DFT results

Cu5In (Cmmm); DFT (r2SCAN); mean Bader basin volume (Cu) 12.5 Å³; mean Bader basin volume (In) 15.8 Å³